Calculated properties

* the reaction Mo(CH2CHCHCH2)* → Mo* + CH2CHCHCH2* on Mo(110): rev-vdW-DF2 breaking Mo-C bond distance at the TS 2.94 Å, ν_imag of the transition state (magnitude, slab frozen) 120 cm^-1, net adsorbate charge at the transition state from Bader analysis -0.98 e, zero-point energy correction to the forward activation energy 0.02 eV